{"compound": "tetragonal Cu4O3", "space_group": "I41/amd", "system": "O_{i}× defect, 28-atom cell, Cu-rich growth conditions", "method": "GGA-PBE", "defect formation enthalpy ΔHf [eV]": 1.1}
{"compound": "3R-copper aluminum dioxide", "system": "Al_{Cu}× defect, biaxially strained by +0.8% in the (0001) plane, supercell of 28 atoms, pure-element chemical potentials", "method": "MACE-MPA-0 (machine-learned potential)", "defect formation enthalpy ΔHf [eV]": -0.9}
{"compound": "Cu2SeTe", "space_group": "Pmm2", "system": "neutral Se vacancy, 32-atom cell, from the pure elements", "method": "r²SCAN", "remark": "doubtful: it includes the strain energy of another functional's geometry", "defect formation enthalpy ΔHf [eV]": 0.8}
{"compound": "trigonal MoS4W", "space_group": "P-3m1", "system": "V_{W}× defect, vs. pure elements, 48 atoms/cell", "method": "DFT-LDA", "remark": "doubtful: it includes the strain energy of another functional's geometry", "defect formation enthalpy ΔHf [eV]": 6.7}